First-principles data

Q: What does PW6B95-D3(BJ)//ωB97X-D3(BJ) give for the formation of Mo(CH₃O)(OH)Cl₃ from MoOCl₃ and CH₃OH via gas-phase addition (remark: not checked against measurements)?
A: The ΔH‡ (298 K, doublet path, vs. separated reactants) is 62.6 kJ mol⁻¹.